First-principles data

Task: estimate the MACE-MPA-0 (machine-learned potential) result for HfZn6O8 (Fm-3m).
Answer: G_H 46.14 GPa, VRH-averaged elastic modulus E 125.0 GPa, elastic modulus C11 180.5 GPa, elastic modulus C12 124.7 GPa, elastic modulus C44 64.63 GPa and Poisson's ratio from the Hill-averaged bulk and shear moduli 0.355

Task: estimate the DFT-PBEsol result for Li5NaCl3Br3 (P1).
Answer: G_H 5.57 GPa, VRH-averaged elastic modulus E 15.37 GPa, ω_max(Γ) of the simulation cell 367.9 1/cm, enthalpy of mixing ΔH_mix from the P-4m2 end members Li2ClBr and Na2ClBr 4.559 meV atom⁻¹, Poisson's ratio from the Hill-averaged bulk and shear moduli 0.381 and v_L (polycrystal) 3.497 km s⁻¹

Task: estimate the PET-OMAD-S (machine-learned potential) result for antifluorite Na2Se (Fm-3m).
Answer: G_H 13.85 GPa, VRH-averaged elastic modulus E 34.69 GPa, elastic modulus C11 42.26 GPa, elastic modulus C12 13.83 GPa, elastic modulus C44 13.62 GPa and Poisson's ratio from the Hill-averaged bulk and shear moduli 0.252

Q: What does PET-OMat-S (machine-learned potential) give for Al6RhRu5 (P4/mmm)?
A: The G_H is 99.18 GPa, the VRH-averaged elastic modulus E is 254.2 GPa, the elastic modulus C11 is 293.5 GPa, the elastic modulus C12 is 142.7 GPa, the elastic modulus C13 is 143.8 GPa and the elastic modulus C33 is 295.9 GPa.

Q: What does SevenNet-l3i5 (machine-learned potential) give for PdMg3Ca2 (R-3m)?
A: The G_H is 14.65 GPa, the VRH-averaged elastic modulus E is 38.86 GPa, the elastic modulus C11 is 55.16 GPa, the elastic modulus C12 is 28.85 GPa, the elastic modulus C13 is 26.37 GPa and the elastic modulus C33 is 62.27 GPa.

Task: estimate the DFT-PBEsol result for Y4N2O3 (C2/m).
Answer: G_H 60.88 GPa, VRH-averaged elastic modulus E 156.9 GPa, Poisson's ratio from the Hill-averaged bulk and shear moduli 0.289, v_L (polycrystal) 6.290 km s⁻¹ and polycrystalline shear wave velocity 3.429 km s⁻¹

Task: estimate the PET-OMat-S (machine-learned potential) result for Au10MoCr (C2/m).
Answer: G_H 32.30 GPa, VRH-averaged elastic modulus E 87.20 GPa, ω_max(Γ) of the simulation cell 178.3 1/cm, enthalpy of mixing ΔH_mix from the C2/m end members CrAu5 and MoAu5 7.009 meV atom⁻¹, Poisson's ratio from the Hill-averaged bulk and shear moduli 0.350 and v_L (polycrystal) 2.875 km s⁻¹

Task: estimate the MACE-MPA-0 (machine-learned potential) result for MoW2Ta (Imm2).
Answer: G_H 127.0 GPa, VRH-averaged elastic modulus E 337.5 GPa, Poisson's ratio from the Hill-averaged bulk and shear moduli 0.329, v_L (polycrystal) 5.525 km s⁻¹, polycrystalline shear wave velocity 2.790 km s⁻¹ and Debye temperature Θ_D from the average sound velocity 366.5 K